Within r2SCAN+rVV10, the cesium telluride Cs2Te2 (#55) is found to have a shear modulus of 10 GPa and a Young's modulus of elasticity of 25 GPa.
V4BeSiSb2 (#140) was studied in r²SCAN, where its maximum local magnetic moment equals 1.75 Bohr magnetons, its magnetization equals 0.00 T, its unsigned degree of spin polarisation at EF equals 0.0 % and its ferromagnetic stabilization energy relative to the lowest competing magnetic order equals -118 meV per magnetic atom.